DFT results

At the r2SCAN+rVV10 level, the etch step SF4(g) → F (on 1 Zr) + SF3 (on 1 O and 2 Zr) (SF4 breaking its S-F bond) on ZrO2(-111) (monoclinic, clean surface) (1.33 nm² surface cell) shows a vacuum-aligned HOMO level of the starting slab of -6.88 eV, a lowest unoccupied level of the slab relative to the vacuum level before reaction of -2.72 eV and a Δμ⊥ per cell (initial surface → adsorbed products, outward positive) of -0.16 e Å.

At the r2SCAN+rVV10 level, the reaction O-H* + O-Mg(C5H5)* → (O)2Mg* + CpH (later ligand exchange; following O-H* + MgCp2 → O-Mg(C5H5)* + CpH; the grafted Mg is bonded to two O and one OH of the surface) on (-111) surface of monoclinic HfO2, hydroxylated with 2.3 terminal and 2.3 bridging OH per nm² (1.31 nm² supercell) shows a vacuum-referenced highest occupied level of the unreacted slab of -5.82 eV, a slab LUMO energy relative to vacuum before the reaction step of -2.11 eV, a Δμ⊥ per cell (TS minus unreacted surface, positive toward vacuum) of 0.61 e Å and a transition-state Hirshfeld charge of the reacting hafnium atom of 0.98 e.

According to r2SCAN+rVV10, the reaction (O)2AlCl* + H2O → (O)2Al(OH)* + HCl (co-reactant's ligand exchange; following O-H* + AlCl3 → O-AlCl2* + HCl and then O-H* + O-AlCl2* → (O)2AlCl* + HCl; the grafted Al is bonded to two O and one OH of the surface) on amorphous SiO2 with 4.1 OH per nm² (1.45 nm² cell) (remark: one patch of a glass that a learned potential made) has a vacuum-referenced highest occupied level of the unreacted slab of -8.22 eV, a slab LUMO energy relative to vacuum before the reaction step of -2.37 eV, an E_HOMO − E_vac of the slab after the reaction step with any gaseous product removed of -8.30 eV and a lowest unoccupied eigenvalue of the final-state slab (E_vac = 0, any gas-phase product removed) of -2.22 eV.

At the r2SCAN+rVV10 level, the reaction Si-N-H* + AlCl3 → Si-N-AlCl2* + HCl (next cycle's ligand exchange; following N-H* + SiCl4 → N-SiCl3* + HCl and then N-SiCl3* + NH3 → N-SiCl2(NH2)* + HCl and then N-SiCl2(NH2)* + NH3 → N-SiCl(NH2)2* + HCl and then N-SiCl(NH2)2* + NH3 → N-Si(NH2)3* + HCl; the grafted Si is bonded to one NH of the surface) on β-Si3N4(0001) (NH2: 6.0/nm², NH: 6.0/nm²) (1.50 nm² supercell) shows a vacuum-referenced highest occupied level of the unreacted slab of -4.33 eV, a slab LUMO energy relative to vacuum before the reaction step of -0.68 eV and a Δμ⊥ per cell (TS minus unreacted surface, positive toward vacuum) of -1.94 e Å.

At the r2SCAN+rVV10 level, the etch step HF(g) → F (on 1 Ge) + H (on 1 O) (HF splitting its H-F bond, starting over Ge and O) on adsorbate-free rutile GeO2(110) (1.07 nm² surface cell) (remark: sensitive to the slab's thickness) shows a vacuum-aligned HOMO level of the starting slab of -8.28 eV, a lowest unoccupied level of the slab relative to the vacuum level before reaction of -6.02 eV and a Δμ⊥ per cell (initial surface → adsorbed products, outward positive) of 0.05 e Å.

At the r2SCAN+rVV10 level, the etch step F2(g) → F (on the site's neighbour Si) + F (on the site's own Si), with the surface's Si-Si (the named bond) parted (the first reaction of F2 near the Si-Si chain bond of (*Si)(*SiH)2SiH) on H-covered Si(110) with one adatom bound to each topmost Si (1.25 nm² surface cell) (remark: its k-points omit Γ, so the gap may be too wide) shows a vacuum-aligned HOMO level of the starting slab of -5.31 eV and a lowest unoccupied level of the slab relative to the vacuum level before reaction of -3.23 eV.

According to r2SCAN+rVV10, the etch step *Al + *OH + HCl(g) → *Al-Cl + H2O(g) (HCl turning OH into H2O; once the site has reacted with 1 HCl) on adsorbate-free (1-102) surface of alpha-phase Al2O3 (1.22 nm² surface cell) has a vacuum-aligned HOMO level of the starting slab of -6.97 eV, a lowest unoccupied level of the slab relative to the vacuum level before reaction of -2.26 eV, a vacuum-referenced energy of the slab's highest occupied state after reaction and desorption of any volatile product of -6.92 eV and a lowest unoccupied orbital energy ε_LUMO of the slab relative to E_vac (post-step, any volatile product removed) of -2.62 eV.

According to r2SCAN+rVV10, the etch step (*Ge)(*GeH)GeF2 → the surface without it + GeF2(g) (GeF2 leaving; once the site has reacted with 1 HF) on Ge(110), with one H on each top Ge atom (1.36 nm² cell) (remark: its k-points omit Γ, so the gap may be too wide) has a vacuum-aligned HOMO level of the starting slab of -5.24 eV, a lowest unoccupied level of the slab relative to the vacuum level before reaction of -3.19 eV and a vacuum-referenced energy of the slab's highest occupied state after reaction and desorption of any volatile product of -5.02 eV.

At the r2SCAN+rVV10 level, the etch step (*Ge)(*Si)(*SiF)GeF + F2(g) → (*Si)(*SiF)GeF2 + *GeF (F2 breaking the Ge-Ge back bond) on Si0.5Ge0.5(100)-(2×1):F (one F per dimer atom) (Ge bound before reaction to one F (1.75 Å), two Si (2.40 and 2.47 Å) and another Ge (2.43 Å), of which the 2.43 Å bond breaks, 1.22 nm² in-plane cell) (remark: its k-points omit Γ, so the gap may be too wide; one random arrangement of the alloy) shows a vacuum-aligned HOMO level of the starting slab of -7.05 eV, a lowest unoccupied level of the slab relative to the vacuum level before reaction of -5.64 eV, a vacuum-referenced energy of the slab's highest occupied state after reaction and desorption of any volatile product of -7.29 eV and a lowest unoccupied orbital energy ε_LUMO of the slab relative to E_vac (post-step, any volatile product removed) of -5.70 eV.

According to r2SCAN+rVV10, the reaction Si2H6(g) → SiH3* + SiH3* (dissociative adsorption; SiH3 goes to the N atom and SiH3 to the Al atom) at two bonded surface atoms (bare Al and bare N) on adsorbate-free AlN(10-10) (1.23 nm² supercell) (remark: its k-points omit Γ, so the gap may be too wide) has a vacuum-referenced highest occupied level of the unreacted slab of -5.84 eV and a slab LUMO energy relative to vacuum before the reaction step of -2.42 eV.